DFT results

r2SCAN+rVV10 gives TlHgPS4 (P21/m, monoclinic) a ΔE(VB1–VB2) of 0.00 eV.

r2SCAN gives Cr2Rh9Pd (P4/mmm, tetragonal) a Cr–Rh nearest-neighbor distance of 2.64 angstrom, a dNN(Rh–Rh) of 2.66 angstrom and a Rh–Pd nearest-neighbor distance of 2.68 angstrom.

r2SCAN predicts that LiGa2SbO6 (C2/c, monoclinic) has a hole mass 2° off [10−1] of 1.1 mₑ, a mh* (25° from c*) of 27 mₑ and a hole mass along the b-axis of 34 mₑ.

r2SCAN gives NaYbIrH6 (F-43m) a hydrogen 1s occupation number per atom of 1.2 and a H 1s-band center vs. VBM (occupied states) of -6.05 eV.